Formula  Case  Method  Rise of the CuBr (at 234.66 fs) [Å]  Rise of the CuBr (at 342.28 fs) [Å]
initially bare Cu(111), then modified (added Br: 4.6 per nm²)  recoil ejection of CuBr from the surface, kick along the outward normal to the group CuBr as a whole with ligands that it shared with its neighbours, which has 9 Cu-Cu and 2 Br-Cu bonds to the surface and whose Cu lies 2.02 Å below the highest atom, 0.66 nm² cell at 0 K, one trajectory after a recoil of 5.127 eV  r2SCAN molecular dynamics  3.52  4.01